DFT-r2SCAN predicts that Na4PtSc3O8 (space group No. 12) has a hole mass (at 16° from a) of 7.0 m_e, a hole mass (along b) of 7.0 m_e and a hole mass (at 16° from the normal to the ab plane) of 19 m_e.
r2SCAN+rVV10 gives Ba4SiAs4 (space group No. 137) a hole mass (in the ab plane) of 0.73 m_e and a hole mass (along c) of 1.6 m_e.
r2SCAN+rVV10 predicts that CsVOCl4 (space group No. 5) has a hole mass (along c) of 1.6 m_e, a hole mass (normal to the bc plane) of 6.0 m_e and a hole mass (along b) of 19 m_e.
DFT-r2SCAN gives AgSnO(PO4) (space group C2/c) a hole mass (along b) of 3.2 m_e, a hole mass (at 11° from the normal to the ab plane) of 6.1 m_e and a hole mass (at 11° from a) of 7.5 m_e.
DFT-r2SCAN gives Na4Ag2SbP (space group No. 38) a hole mass (along a) of 0.49 m_e, a hole mass (along b) of 0.55 m_e and a hole mass (along c) of 1.5 m_e.
r2SCAN+rVV10 predicts that ordered FrI0.5Br0.5 (space group No. 166) has a hole mass (in the ab plane) of 5.1 m_e and a hole mass (along c) of 13 m_e.
r2SCAN+U gives wolframite-type iron(III) niobate a hole mass (at 12° from c) of 1.6 m_e, a hole mass (at 12° from the normal to the bc plane) of 2.2 m_e and a hole mass (along b) of 6.6 m_e.
DFT-r2SCAN gives Lu2Zr2O7 (space group C2/m) a hole mass (at 34° from a) of 1.9 m_e, a hole mass (at 34° from the normal to the ab plane) of 3.2 m_e and a hole mass (along b) of 6.8 m_e.
r2SCAN+U gives CeU2O7 (space group No. 12) a hole mass (along b) of 2.5 m_e and a hole mass (along a) of 6.7 m_e.
DFT-r2SCAN predicts that La3Mo4O16F (space group No. 2) has a hole mass (at 4° from a) of 5.8 m_e, a hole mass (at 10° from b) of 16 m_e and a hole mass (at 5° from the normal to the ab plane) of 40 m_e.
DFT-r2SCAN predicts that LiSb(BO3)2 (space group No. 14) has a hole mass (at 6° from the normal to the ab plane) of 2.8 m_e, a hole mass (along b) of 12 m_e and a hole mass (at 6° from a) of 12 m_e.
r2SCAN+U predicts that LiTi3O6 (space group No. 8) has a hole mass (along b) of 2.5 m_e and a hole mass (at 15° from [10−1]) of 14 m_e.
DFT-r2SCAN gives KNaNbF6 (space group C2/c) a hole mass (at 4° from the normal to the bc plane) of 25 m_e.
r2SCAN+rVV10 predicts that Tl4CeS4 (space group C2/m) has a hole mass (along b) of 0.64 m_e, a hole mass (at 2° from a) of 1.2 m_e and a hole mass (at 2° from the normal to the ab plane) of 8.7 m_e.
DFT-r2SCAN gives PbGeO3 (lead metagermanate) (space group No. 148) a hole mass (in the ab plane) of 4.3 m_e and a hole mass (along c) of 1.6 m_e.
DFT-r2SCAN predicts that Ba2Ca(BO3)2 (space group C2/m) has a hole mass (along b) of 1.7 m_e, a hole mass (at 3° from a) of 3.8 m_e and a hole mass (at 3° from the normal to the ab plane) of 30 m_e.
r2SCAN+U predicts that Li2UBr6 (space group No. 12) has a hole mass (along b) of 3.9 m_e, a hole mass (at 9° from [101]) of 5.6 m_e and a hole mass (at 9° from [10−1]) of 15 m_e.
r2SCAN+U gives NaAc2WO6 (space group No. 148) a hole mass (in the ab plane) of 22 m_e and a hole mass (along c) of 6.5 m_e.
r2SCAN+rVV10 predicts that C22H24N2O6S (space group P1) has a hole mass (at 4° from [111]) of 9.7 m_e.
r2SCAN+rVV10 gives C10H6O4 (space group No. 14) a hole mass (at 2° from a) of 0.84 m_e and a hole mass (at 2° from the normal to the ab plane) of 22 m_e.
DFT-r2SCAN predicts that Li8As2Se (space group No. 71) has a hole mass (along a) of 0.26 m_e, a hole mass (along b) of 0.94 m_e and a hole mass (along c) of 13 m_e.
r2SCAN+U+rVV10 gives K2VCl4F (space group No. 123) a hole mass (along c) of 6.8 m_e.
r2SCAN+rVV10 gives Na2Tl3AgCl6 (space group No. 12) a hole mass (at 13° from [10−1]) of 0.87 m_e, a hole mass (at 17° from [101]) of 1.3 m_e and a hole mass (along b) of 4.8 m_e.
r2SCAN+U gives Ca2Ta2VO8 (space group No. 15) a hole mass (along b) of 8.8 m_e and a hole mass (along c) of 26 m_e.